In1 Ni1 Ti1 Zn1 (F-43m, cubic) was studied in GAM, where its electronic DOS in a window of about ±0.4 eV centered on the Fermi energy equals 0.616 states/eV per atom. L12 TiPd3 (Pm-3m, cubic) was studied in OFR2 (remark: doubtful: the average over energy may be far from the value at the Fermi level itself, and can even change the other way), where its electronic DOS in a window of about ±0.4 eV centered on the Fermi energy equals 0.764 states/eV per atom. Within WC, Co2 Ni1 Rh1 Ru1 (Cm, monoclinic) is found to have an electronic DOS in a window of about ±0.4 eV centered on the Fermi energy of 1.514 states/eV per atom, a DOS spin polarization near EF of -13.79 % and a largest single-site spin moment (m_max) of 1.400 μ_B. Within MVS, Ge1 Si7 Ta1 Ti7 (Pm, monoclinic) is found to have an electronic DOS in a window of about ±0.4 eV centered on the Fermi energy of 0.542 states/eV per atom. Ta (tantalum metal) (Im-3m, cubic) was studied in PBEsol, where its electronic DOS in a window of about ±0.4 eV centered on the Fermi energy equals 1.275 states/eV per atom. A neutral Sn-on-Zn antisite in ordered Ba0.5Ca0.5ZnSn (P-3m1, trigonal) (supercell of 24 atoms) was studied in r2SCAN, where its electronic DOS in a window of about ±0.4 eV centered on the Fermi energy equals 0.225 states/eV per atom. BaRu2O6 (Pbam) was studied in r²SCAN+D3(BJ)-ATM, where its electronic DOS in a window of about ±0.4 eV centered on the Fermi energy equals 0.642 states/eV per atom. rock salt hafnium monocarbide was studied in HSE06, where its electronic DOS in a window of about ±0.4 eV centered on the Fermi energy equals 0.104 states/eV per atom. Pd3 Se8 (R-3, rhombohedral) was studied in PBEsol (remark: doubtful: this method may have relaxed the cell to another structure than the given one), where its electronic DOS in a window of about ±0.4 eV centered on the Fermi energy equals 0.504 states/eV per atom. Within BEEF-vdW, Ga substituting for B (3-fold site) in Ru2B3 (P63/mmc) (4.17% Ga) is found to have an electronic DOS in a window of about ±0.4 eV centered on the Fermi energy of 0.229 states/eV per atom. A substitutional Ga impurity at the Si site in Sb2 Si1 V4 (C2/c, monoclinic) (substituted fraction x = 1/4) was studied in PBEsol, where its electronic DOS in a window of about ±0.4 eV centered on the Fermi energy equals 0.830 states/eV per atom. Within HSE06, Ru5 V3 (Pbam, orthorhombic) is found to have an electronic DOS in a window of about ±0.4 eV centered on the Fermi energy of 0.317 states/eV per atom.